Ca2SrGeO (No. 123) | r2SCAN | C11 123 GPa | C12 33.8 GPa | C13 21.2 GPa | C33 136 GPa | C44 43.0 GPa | C66 60.2 GPa
BiAuLi2 (No. 216) | r2SCAN | shortest Li–Au distance 2.92 Å | shortest Li–Bi distance 2.92 Å | shortest Li–Li distance 2.92 Å